First-principles data

- orthorhombic V₂B₃ in Cmcm, no. 63, r2SCAN structure, axes c < a < b: LAK ρλ along the a axis at constant λ 10.3 ×10⁻¹⁶ Ω m², ρ₀λ product along b (constant mean free path approximation) 12.9 ×10⁻¹⁶ Ω m², resistivity–mean free path product for transport along c, constant-λ approximation 8.14 ×10⁻¹⁶ Ω m², resistivity times electron mean free path (same λ for all states, from the directional mean of the conductivity) 10.1 ×10⁻¹⁶ Ω m²
- B2 RuSi, r2SCAN structure: LAK product of bulk resistivity and electron mean free path, ρ₀λ, for constant mean free path 17.3 ×10⁻¹⁶ Ω m²
- tetragonal Nb₅Se₄ in I4/m, no. 87, r2SCAN structure: LAK ρλ along the a axis at constant λ 26.4 ×10⁻¹⁶ Ω m², resistivity–mean free path product for transport along c, constant-λ approximation 14.6 ×10⁻¹⁶ Ω m², resistivity times electron mean free path (same λ for all states, from the directional mean of the conductivity) 20.8 ×10⁻¹⁶ Ω m²
- C14 Laves phase Li2Ca in P63/mmc, r2SCAN structure: HSE06 ρλ along the a axis at constant λ 11.7 ×10⁻¹⁶ Ω m², resistivity–mean free path product for transport along c, constant-λ approximation 15.6 ×10⁻¹⁶ Ω m², resistivity times electron mean free path (same λ for all states, from the directional mean of the conductivity) 12.7 ×10⁻¹⁶ Ω m²
- CaZn2Ge2 in I4/mmm, r2SCAN structure: PBEsol ρλ along the a axis at constant λ 18.8 ×10⁻¹⁶ Ω m², resistivity–mean free path product for transport along c, constant-λ approximation 21.4 ×10⁻¹⁶ Ω m², resistivity times electron mean free path (same λ for all states, from the directional mean of the conductivity) 19.6 ×10⁻¹⁶ Ω m²
- Nb₂SnC MAX phase: PBEsol (remark: not checked against measurements) ρλ along the a axis at constant λ 9.38 ×10⁻¹⁶ Ω m², resistivity–mean free path product for transport along c, constant-λ approximation 17.3 ×10⁻¹⁶ Ω m², ρλ averaged over directions at constant λ 11.1 ×10⁻¹⁶ Ω m²
- orthorhombic SrZn₅ in Pnma, no. 62, r2SCAN structure, axes b < c < a: HSE06 ρλ along the a axis at constant λ 20.4 ×10⁻¹⁶ Ω m², ρ₀λ product along b (constant mean free path approximation) 19.4 ×10⁻¹⁶ Ω m², resistivity–mean free path product for transport along c, constant-λ approximation 19.3 ×10⁻¹⁶ Ω m², resistivity times electron mean free path (same λ for all states, from the directional mean of the conductivity) 19.7 ×10⁻¹⁶ Ω m²
- ZrGa in I41/amd, r2SCAN structure: PBEsol ρλ along the a axis at constant λ 15.2 ×10⁻¹⁶ Ω m², resistivity–mean free path product for transport along c, constant-λ approximation 43.2 ×10⁻¹⁶ Ω m², resistivity times electron mean free path (same λ for all states, from the directional mean of the conductivity) 19.3 ×10⁻¹⁶ Ω m²
- rhombohedral Ba₂Mg₁₇ in R3̄m, no. 166, r2SCAN structure: PBEsol ρλ along the a axis at constant λ 23.2 ×10⁻¹⁶ Ω m², resistivity–mean free path product for transport along c, constant-λ approximation 18.9 ×10⁻¹⁶ Ω m², resistivity times electron mean free path (same λ for all states, from the directional mean of the conductivity) 21.6 ×10⁻¹⁶ Ω m²
- C15 YIr₂ in Fd3̄m, no. 227, r2SCAN structure: HSE06 product of bulk resistivity and electron mean free path, ρ₀λ, for constant mean free path 24.5 ×10⁻¹⁶ Ω m²
- epsilon-Au₃In, r2SCAN structure, axes a < c < b: HSE06 ρλ along the a axis at constant λ 8.49 ×10⁻¹⁶ Ω m², ρ₀λ product along b (constant mean free path approximation) 9.29 ×10⁻¹⁶ Ω m², resistivity–mean free path product for transport along c, constant-λ approximation 10.7 ×10⁻¹⁶ Ω m², resistivity times electron mean free path (same λ for all states, from the directional mean of the conductivity) 9.40 ×10⁻¹⁶ Ω m²
- Mg4Rh7P6 in Im-3m, r2SCAN structure: r2SCAN+SOC product of bulk resistivity and electron mean free path, ρ₀λ, for constant mean free path 30.8 ×10⁻¹⁶ Ω m²
- cubic ScRh₃C in Pm3̄m, no. 221, r2SCAN structure: r2SCAN+SOC (remark: its Fermi surface is small, so slight doping could change this greatly) product of bulk resistivity and electron mean free path, ρ₀λ, for constant mean free path 220 ×10⁻¹⁶ Ω m²
- hexagonal BaAg₅ in P6/mmm, no. 191, r2SCAN structure: HSE06 ρλ along the a axis at constant λ 21.4 ×10⁻¹⁶ Ω m², resistivity–mean free path product for transport along c, constant-λ approximation 8.89 ×10⁻¹⁶ Ω m², resistivity times electron mean free path (same λ for all states, from the directional mean of the conductivity) 14.6 ×10⁻¹⁶ Ω m²
- Au2Pb in Fd-3m, r2SCAN structure: LAK product of bulk resistivity and electron mean free path, ρ₀λ, for constant mean free path 43.6 ×10⁻¹⁶ Ω m²
- Pd3Pb in Pm-3m, r2SCAN structure: PBEsol product of bulk resistivity and electron mean free path, ρ₀λ, for constant mean free path 71.5 ×10⁻¹⁶ Ω m²